DFT results

Crystal; Case; Theory; Remark; Initial-state Zr 3d BE shift vs. pristine bulk (one atom, 2.4 Å from defect center) [eV]; Initial-state Zr 3d BE shift vs. pristine bulk (one atom, 2.6 Å from defect center) [eV]; Initial-state Zr 3d BE shift vs. pristine bulk (one atom, 2.9 Å from defect center) [eV]; Initial-state Zr 3d BE shift vs. pristine bulk (one atom, 3.0 Å from defect center) [eV]; Initial-state contribution to the Zr 3d XPS binding-energy shift from the pristine crystal, averaged over 2 atoms 3.3 Å from the defect centre [eV]
m-ZrO2; C_i center, net charge +2 e; r²SCAN; such values missed their lab check, which had only other elements; 0.06; 0.65; 0.49; 0.48; 0.56